Calculated properties

Formula, Method, Distance to the nearest Rh atom (at the easiest hop's saddle) [Å], Height above the clean surface's outermost atom (at the easiest hop's saddle) [Å], Bader charge (at the easiest hop's saddle) [e], Magnitude of its Hirshfeld spin moment (at the easiest hop's saddle) [μB]
single Al atom adsorbed on Rh(111), PBEsol, 2.34, 1.87, 1.15, 0.00